DFT results

Calculations on a gallium–oxygen defect pair (Ga_Zn–O_i) in indium gallium zinc oxide (P2/m, no. 10) (with its cations ordered, net spin 0 μB at charge +1 and 1 μB at charge 0, in a metastable form at charge +1) with r²SCAN (remark: one charge is never the lowest (negative U); the pair isn't bound at some charges) yield a generalized coordinate change ΔQ, charge states +1/0 of 6.50 amu^½ Å and a largest atom displacement on changing charge state, +1/0 of 1.00 angstrom. With HSE06-D3(BJ)//r2SCAN+rVV10, we obtain for the etch step (*O)3SiF + HCl(g) + NH3(g) → (*O)2SiClF + *OH + NH3(g) (HCl breaking the Si-O back bond, with NH3 as the proton's relay) on α-cristobalite SiO2(101) surface with 4.9 single silanols/nm² (1.63 nm² cell) (remark: not checked against measurements; a better way to the gas may need less; the product is barely a minimum) an energy required to desorb the volatile reaction product of 0.55 eV. With r2SCAN+rVV10//rev-vdW-DF2, we obtain for MoF5* + SiCl3* → MoF4* + SiCl3F* on Mo5Si3(110) (Si termination) (remark: this method puts whole depositions too far uphill) a reaction energy with each species adsorbed separately of 0.54 eV. With RPBE on r2SCAN geometries, we obtain for vacancy-mediated migration of hafnium in divanadium nitride (P-31m, no. 162) (on V's site, paired with a vacancy of V) (remark: not checked against measurements; activation energies built on it missed their lab check) an Em (3D) of 2.51 eV and an energy of the highest solute–vacancy exchange transition state above the lowest-energy solute–vacancy pair of 1.98 eV. Calculations on boron and gadolinium co-doped AlN, rocksalt phase, at 8.33% and 8.33% of the cation sites, respectively (stress-free, one quasi-random Al40B4Gd4N48 cell) with GGA-PBEsol (remark: not checked against measurements) yield an a of 4.172 angstrom. With r2SCAN on HSE06 geometries, we obtain for a fluorine–yttrium defect pair (FO–YZr) in hafnium zirconate (Pc, no. 7) (polar orthorhombic phase, Hf and Zr in alternate (001) planes, charge -1, spin 1/2, on the O site with 1 Hf and 2 Zr at a mean 2.11 Å, about C1 symmetry, nucleus: O with 2 Hf at 2.14 to 2.18 Å and 2 Zr at 2.14 to 2.18 Å, 2.18 Å from the atom with the most spin) (remark: this charge is never the stable one) a ¹⁷O NQCC of -0.86 MHz and a spin density integrated over the atom's Voronoi cell of 0.075 electrons. Calculations on a Ti atom (bonded to 4 I, and to Ru of the surface) of intact adsorbed TiI4 on clean Ru(0001) (coverage 0.99 per nm²) with PBEsol ΔSCF on r2SCAN+rVV10 geometries (remark: its lab check passed, but had no case like this; partly dissociated, with a bond stretched by over 18%; its calibration, in a metal, may not carry over; at best metastable, as a reacted form is lower; less sure for a transition metal in a compound) yield a Ti 2p3/2 core-level binding energy relative to EF (calibrated against one experimental peak) of 454.25 eV. With RPBE on rescaled r2SCAN geometries, we obtain for cleavage on the (001) plane of Ag3Sn (Pmmn) (D0a structure, axes b < c < a, cut between atomic planes 1.75 Å apart, with Ag and Sn outermost on both sides) (remark: not checked against measurements) a Griffith work of fracture after relaxation in a 1×1 in-plane cell (both fracture surfaces together) of 0.894 J/m^2, a rigid W_sep (both faces together, unrelaxed) of 0.923 J/m^2 and a critical stress σc for rigid cleavage, estimated at the r²SCAN peak-stress opening of 6.78 GPa. Calculations on the Si–N bond-breaking reaction between H3PO4 and Si(NH2)2-NH in the Si3N4 model ring Si(NH2)2NH(SiH2NH)3 under aqueous conditions (3 further explicit waters, etchant at 1 mol/L, associative path) with ωB97M-V/C-PCM//B3LYP-D4 (remark: this method missed its lab check; ωB97M-V's Si-N barriers are far below those from measured etch rates) yield a Δ‡G at 25 °C (greatest increase from the reactants or any preceding local minimum) of 37.2 kJ mol⁻¹ and a log10 of the Eyring rate constant per bond (s⁻¹) at 25 °C and 1 M etchant of 6.3. Calculations on Sr-doped polar orthorhombic Hf0.5Zr0.5O2 (Pca2₁) with Sr on 3.12% of cation sites and charge-compensating vacancies on 1.56% of O sites ((001) film at +3% biaxial strain, one quasi-random Zr16Hf15SrO63 cell) with r2SCAN+rVV10 yield an average polar anion displacement relative to the fluorite structure of 0.234 angstrom. With HSE06+rVV10 on r2SCAN+rVV10 geometries, we obtain for one Re atom on free-standing monolayer 1H-MoTe2 with two Te vacancies, one in each face and as close as they can be (remark: not checked against measurements; the path didn't fully converge; may not be converged; leaving the opening costs more) a penetration barrier through the sheet from the landing site of 0.53 eV. With RPBE on r2SCAN geometries, we obtain for a platinum substitutional on aluminum (PtAl) in niobium trialuminide (I4/mmm, no. 139) (the lowest of the inequivalent sites, rich limits set by the pure elements or spontaneous vacancies, ignoring other compounds) (remark: not checked against measurements) a dissolution energy of Pt from bulk Pt (Nb-rich) of -1.25 eV and a dissolution energy of Pt from bulk Pt (Al-rich) of -0.70 eV. Calculations on an ordered monolayer of the amine C4H11N (R-NH2 → RNH2*, R = butyl) on clean Au(111) (5.49 molecules per nm², 2 per cell) with r2SCAN+rVV10 on rev-vdW-DF2 geometries (remark: not checked against measurements; without the herringbone reconstruction; not every molecule is bonded to the surface) yield a grafting energy per molecule from the vapour onto the ungrafted surface (favourable when negative) of -0.95 eV. Calculations on the elementary step Si3H8* → SiH3SiHSiH3* + H* on the F-precovered (5.1 per nm²) Si-terminated IrSi(011) surface, axes b < a < c (1.57 nm² cell) with harmonic transition-state theory on optB88-vdW//rev-vdW-DF2 (remark: the same calculation in rev-vdW-DF2 missed its lab check on clean surfaces' barriers; an adsorbed state may be short-lived; it may split as it lands; the saddle is mainly another motion than the bond's breaking) yield a log10(k1/s⁻¹), forward step, T = 200 °C of 11.5, a log10(k1/s⁻¹), forward step, T = 300 °C of 11.6 and a log10(k1/s⁻¹), forward step, T = 400 °C of 11.8. Calculations on the reaction Sn* + 4 F* + 2 Hdmae(g) → Sn vacancy + SnF2(dmae)2(g) + 2 HF(g) (dmae = 2-dimethylaminoethoxide) at a top Sn atom (originally bonded to 6 F) on SnF4(001) facet (1.65 nm² cell) with RPBE//r2SCAN+rVV10 (remark: r2SCAN+rVV10 missed its lab check on which materials etch) yield an overall energy of reaction per atom etched of 1.27 eV. Calculations on the reaction Ni(CO)* → Ni* + CO* on Ni-terminated δ-Ni2Si(100) (axes b < a < c) precovered with 15.3 Si per nm² (1.05 nm² cell) with harmonic transition-state theory on optB88-vdW//rev-vdW-DF2 (remark: the same calculation in rev-vdW-DF2 missed its lab check on clean surfaces' barriers; the barrier may be far too high, as the path may not begin at the reactant's lowest pose) yield a log10(k1/s⁻¹), forward step, T = 200 °C of 1.8, a log10(k1/s⁻¹), forward step, T = 300 °C of 3.6 and a log10(k1/s⁻¹), forward step, T = 400 °C of 5.0. Calculations on NbN (Fm-3m) (in shear on (111) along [1-10], other stresses relaxed) with RPBE (remark: not checked against measurements; in r2SCAN the structure is unstable, or nearly so, even before it's strained; earlier instabilities weren't tested) yield a shear strain (engineering) at peak stress of 10.5 %. Calculations on Al on Si's site next to P on Si's site in ZrSiO4 (I41/amd) (in its lowest form at each charge) with DD-r2SCAN (remark: the pair may not be bound; not checked against measurements) yield a relaxation volume ΔV_rel of the -2 charge state, Fermi energy at the valence band edge of 10.7 Å3, a relaxation volume of the defect with charge -2, electron chemical potential at the CBM of 2.1 Å3, a strain derivative of the defect formation energy, dE_f/dε, for biaxial tension in the (001) plane, q = -2, EF at the VBM of -64 meV/%, a rate of change of the formation energy with uniaxial-stress tensile strain along [100], q = -2, Fermi energy at the valence band edge, lowest value over orientations of -41 meV/% and a strain coefficient of the formation energy (tension positive) for uniaxial loading along [100] with free lateral relaxation, most positive over orientations, charge -2, Fermi level at EV of -20 meV/%. Calculations on the dissociation of adsorbed Al(CH3)F2 into adsorbed Al(CH3)F and F on Pt(111) with optB88-vdW//rev-vdW-DF2 (remark: the same calculation in rev-vdW-DF2 missed its lab check; the top lies below the separated reactants or products) yield an Ea,app (from the gas-phase reactant) of -0.35 eV. With r²SCAN, we obtain for W hopping along the coincidence-site interface of Ir(111) with Si-terminated cubic 3C-SiC(111) (matched at 4:3 surface cells, rotated by 30°, SiC strained by 1.9% and 1.9%) (remark: this method missed its lab check; an idealized interface) an activation energy Q for diffusion parallel to [-101], incl. any defect formation of 4.38 eV, an activation energy Q for diffusion parallel to [1-21], incl. any defect formation of 4.38 eV, a minimum activation energy over directions, referenced to bulk diffusion of -0.48 eV and a lowest grain-boundary diffusion activation energy relative to bulk, including the segregation energy of -0.54 eV. Calculations on the reaction O-H* + Hf(NEtMe)4 → O-Hf(NEtMe)3* + HNEtMe (first ligand exchange) on hydroxylated m-HfO2(-111) slab carrying 2.3 terminal OH, 2.3 bridging OH and 2.3 H2O per square nanometre (1.31 nm² cell) with HSE06-D3(BJ)//r2SCAN+rVV10 (remark: r2SCAN+rVV10 missed its lab check on barriers) yield a transition-state energy relative to the separated reactants of -1.57 eV and a reverse energy barrier from the product state before desorption of 0.22 eV. With r2SCAN+rVV10, we obtain for the reaction SbH3(g) → SbH2* + H* (dissociative adsorption; SbH2 goes to the Ga atom and H to the Sb atom) at two bonded surface atoms (bare Ga and bare Sb) on clean GaSb(110) surface (1.58 nm² cell) (remark: not checked against measurements) a reactant adsorption energy (negative if bound) of -0.64 eV and an energy of reaction, from isolated reactants to product of -0.41 eV. Calculations on a carbon–nitrogen defect pair (CO–NO) in monoclinic zirconium(IV) oxide (P21/c, no. 14) (charge 0, spin 1/2, on the O site with 4 Zr at a mean 2.21 Å and the O site with 3 Zr at a mean 2.09 Å, about C1 symmetry, nucleus: Zr with 6 O at 2.07 to 2.31 Å and 1 C at 2.41 Å, 3.69 Å from the atom with the most spin) with r2SCAN on HSE06 geometries (remark: this charge is never the stable one) yield a spin density integrated over the atom's Voronoi cell of 0.068 electrons. With LAK on r2SCAN geometries, we obtain for MgZnO2:H (Pmc2₁, No. 26) with H substituting for 1.56% of the O (6.6×10²⁰ cm⁻³) (ordered alloy, periodic array of neutral dopants, site beside 2 Mg and 2 Zn, at the undoped r2SCAN lattice, site symmetry m, no spin-orbit coupling) (remark: not checked against measurements; another form is close in energy, and other methods may prefer it; the Fermi level is uncertain) a height of the Fermi level above the conduction band bottom of 0.622 eV.